Ho2O2Se(001) surface (I4/mmm, #139)
functional: r²SCAN
surface energy per unit area: 0.96 J/m2

Zn5Ni4La2(130) surface (Fmmm, #69), nonmagnetic calculation
functional: r²SCAN
surface energy per unit area: 1.19 J/m2

LiCuO (I4/mmm), (210) surface
functional: r²SCAN
surface energy per unit area: 0.63 J/m2

Ca2RuO4 (P21/c), (100) surface
functional: r²SCAN
surface energy per unit area: 0.93 J/m2

MoYF6(01-12) surface (R-3, #148)
functional: r²SCAN
surface energy per unit area: 0.67 J/m2

Ti6ON5 (C2/m), (10-1) surface
functional: r²SCAN
surface energy per unit area: 1.51 J/m2

Al13Mn2(1-10) surface (P-1, #2)
functional: r²SCAN
surface energy per unit area: 1.17 J/m2

Bi2Hg4Rb3(310) surface (C2/m, #12)
functional: PBEsol
surface energy per unit area: 0.27 J/m2